Gd2Si2O7 (C2/m) | r2SCAN and HSE06 | highest polar longitudinal optical phonon frequency: 1129 cm⁻¹